First-principles data

At the r2SCAN meta-GGA level, an O atom (bonded to 2 In and 2 Zn; 2.70 Å from the defect) at an O vacancy holding one H (charge +1; as H on metal; the missing O was bonded to 2 In, 1 Ga and 1 Zn; nearest metals Zn at 2.1 Å, Ga at 2.2 Å, In at 2.6 Å, In at 2.7 Å and Ga at 3.3 Å) in underdense amorphous InGaZnO4 of density 4.75 g/cm³ (remark: such values missed their lab check; a learned potential made the glass) shows a C_Q (e²qQ/h) of ¹⁷O of -3.33 MHz and an electric-field-gradient (EFG) asymmetry η of 0.37.

At the HSE06 on r²SCAN geometries level, an O atom (bonded to 2 In and 2 Zn; 2.92 Å from the defect) at an O vacancy holding two H (charge +2; as one H on metal and a hydroxyl; the missing O was bonded to 1 In and 3 Zn; nearest metals Zn at 1.8 Å, In at 2.0 Å, Zn at 2.4 Å, Zn at 2.4 Å and In at 3.6 Å) in a-InGaZnO (In:Ga:Zn = 5:1:6) (remark: such values missed their lab check; a learned potential made the glass; includes a lasting rearrangement of the glass; the sign means little, as η is near 1) shows a C_Q (e²qQ/h) of ¹⁷O of 1.46 MHz.

According to r2SCAN meta-GGA, an O atom (bonded to 3 In and 1 Zn; 3.79 Å from the defect) at interstitial H (charge -1; as a hydroxyl; nearest metals Ga at 2.4 Å, In at 2.4 Å, Zn at 2.6 Å, In at 2.8 Å and In at 3.1 Å) in a-InGaZnO (In:Ga:Zn = 10:1:1) (remark: such values missed their lab check; a learned potential made the glass; metals trap two of the electrons, and in HSE06 such forms are almost never as stable as charge +1; includes a lasting rearrangement of the glass) has a C_Q (e²qQ/h) of ¹⁷O of -0.94 MHz and an electric-field-gradient (EFG) asymmetry η of 0.46.

At the LAK on r²SCAN geometries level, an O atom (bonded to 2 In and 2 Zn; 2.70 Å from the defect) at an O vacancy holding two H (charge 0; as two H on metals; the missing O was bonded to 1 In and 3 Zn; nearest metals Zn at 2.1 Å, Zn at 2.1 Å, Zn at 2.3 Å, In at 2.3 Å and Zn at 3.2 Å) in amorphous In-Zn-O with In:Zn = 1:3 (remark: such values missed their lab check; a learned potential made the glass) shows a C_Q (e²qQ/h) of ¹⁷O of 3.47 MHz.